Simulation summary

formula; symmetry; system; theory; result
MoO11P3Si; R-3c, rhombohedral; for T = 300 K; r2SCAN+U; "phononic part of the thermal conductivity for heat flow along the crystallographic a axis 4.2 W/(m K); lattice contribution to the b-axis thermal conductivity 4.2 W/(m K); lattice thermal conductivity along [001] 4.1 W/(m K)"
F3KOTe; P2_1, monoclinic; -; r2SCAN; "mean on-site force constant Φ_ii of K 38 N/m; mean on-site force constant Φ_ii of Te 525 N/m; mean on-site force constant Φ_ii of O 250 N/m; mean on-site force constant Φ_ii of F 106 N/m"